Calculated properties

According to r²SCAN+rVV10, the (100) surface of MgCdTe2 [Pmn21] (ending in MgCdTe2 over MgCdTe2) has a displacement of surface magnesium atoms away from the middle of the slab of -0.55 Å, a displacement of surface cadmium atoms away from the middle of the slab of -0.55 Å and a displacement of surface tellurium atoms away from the middle of the slab of 0.21 Å.
At the DFT (r2SCAN) level, the (210) facet of cubic perovskite silver metaniobate (terminated by a half layer of AgO, with NbO₂ beneath) shows a displacement of surface oxygen atoms away from the middle of the slab of -0.26 Å and a displacement of surface silver atoms away from the middle of the slab of -0.15 Å.
At the DFT (r2SCAN) level, the (011) facet of BaZn₂(BO₃)₂ [#19] (Zn-terminated, with BO₄ beneath) shows a displacement of surface zinc atoms away from the middle of the slab of -0.66 Å.
According to DFT (r2SCAN), the (101) facet of LaPt₂In₇ [#139] (terminated by a half layer of In, with In and In beneath) has a displacement of surface indium atoms away from the middle of the slab of 0.08 Å.
At the DFT (r2SCAN) level, the (010) facet of δ-FeAl₃Si₂ [#60] (Si-terminated, with Al beneath) shows a displacement of surface silicon atoms away from the middle of the slab of 0.12 Å.
At the DFT (r2SCAN) level, the (112̄2) facet of Zr₅Sb₃S [#193] (Sb-terminated, with 2 Zr beneath) shows a displacement of surface antimony atoms away from the middle of the slab of -0.09 Å.
At the DFT (r2SCAN) level, the (001) facet of ScGaO₃ [#15] (terminated by 3 O, with Ga beneath) shows a displacement of surface oxygen atoms away from the middle of the slab of -0.07 Å.
According to r²SCAN+rVV10, the (103) facet of Ba₂TeF₂ [#139] (F-terminated, with Ba beneath) has a displacement of surface fluorine atoms away from the middle of the slab of -0.05 Å.
At the DFT (r2SCAN) level, the (100) facet of SrLa₃O₄Se₃ [#38] (terminated by a half layer of SrOSe, with La beneath) shows a displacement of surface strontium atoms away from the middle of the slab of -0.04 Å, a displacement of surface oxygen atoms away from the middle of the slab of -0.06 Å and a displacement of surface selenium atoms away from the middle of the slab of -0.10 Å.
At the DFT (r2SCAN) level, the (001) facet of SrMgO₂ [#62] (O-terminated, with SrMg beneath) shows a displacement of surface oxygen atoms away from the middle of the slab of -0.27 Å.
According to DFT (r2SCAN), the (110) facet of L12-ordered CoPt₃ (terminated by a half layer of CoPt, with 2 Pt beneath) has a displacement of surface cobalt atoms away from the middle of the slab of -0.27 Å and a displacement of surface platinum atoms away from the middle of the slab of -0.17 Å.
At the DFT (r2SCAN) level, the (0001) surface of LaZnSn [P63/mmc] (ending in half a plane of La over Sn) shows a displacement of surface lanthanum atoms away from the middle of the slab of -0.45 Å.